Computed values

| compound | symmetry | case | method | average outward relaxation of the first-neighbor shell around the defect [Å] | max. displacement of host atoms [Å] |
|---|---|---|---|---|---|
| TaPd6Te | P4/mmm | neutral Pd vacancy (next to 8 Pd, 2 Ta and 2 Te), 32-atom cell | r²SCAN | -0.051 | 0.112 |
| Mg2Ga3AlO8 | R3m, #160 | neutral O vacancy (next to 2 Ga and 2 Mg), 28-atom cell | r²SCAN | -0.070 | 0.521 |
| Ga4Al3As7 | C2 | neutral Al vacancy (site 2 of 2), 56-atom cell | r²SCAN | -0.200 | 0.204 |
| Ga6Al2As7Sb | Pmm2, #25 | neutral Ga vacancy (site 3 of 3), 32-atom cell | r²SCAN | -0.278 | 0.647 |